{"compound": "SiO2 on Si(110)", "system": "Si atom (bonded to 4 Si at 2.34 to 2.35 Å; 2.6 Å from the defect's centre; 6.5 Å into the Si from the interface) at interstitial H (charge -1; 8.2 Å into the Si from the interface) in a stack", "method": "HSE06 ΔSCF", "remark": "atoms' shifts narrowly missed their lab check; one small model of the interface; the frozen core made Si's shifts 12% too large in test molecules", "change in the same atom's Si 2p binding energy on introducing the defect [eV]": -0.56}